Computed values

1. monoclinic Sn₃GeSi₂N₈ (Pm): DFT (PBEsol) a 8.233 Å, lattice parameter b 3.176 Å, unit-cell parameter c 8.263 Å, ρ 5.271 g/cm^3, nearest-neighbor distance averaged over all atoms 1.843 Å, conventional unit-cell parameter β 119.5 °
2. orthorhombic AlPtCo₂ (Pmmm): DFT (PBEsol) a 2.652 Å, lattice parameter b 3.593 Å, unit-cell parameter c 5.137 Å, ρ 11.53 g/cm^3, nearest-neighbor distance averaged over all atoms 2.509 Å
3. tetragonal Au₂Na₂TeSe (P4mm), at p = 0.5 GPa: DFT (PBEsol) a 4.319 Å, unit-cell parameter c 7.226 Å, ρ 7.963 g/cm^3, nearest-neighbor distance averaged over all atoms 2.888 Å, shortest Te–X distance (X in the first shell) 2.849 Å, distance from tellurium to the furthest atom in its first coordination sphere 3.131 Å
4. monoclinic SiGe₅N₈ (Pm): DFT (PBEsol) a 7.968 Å, lattice parameter b 3.052 Å, unit-cell parameter c 7.983 Å, ρ 4.964 g/cm^3, nearest-neighbor distance averaged over all atoms 1.806 Å, conventional unit-cell parameter β 119.9 °